When PdSi [C2/m] is calculated with DFT-r2SCAN, the average distance from the Pd site to the atoms in its nearest-neighbour shell is 2.760 angstrom.
We ran DFT-r2SCAN on Pd5S5O3 [Cm] and found that its average distance from the Pd site to the atoms in its nearest-neighbour shell is 2.285 angstrom.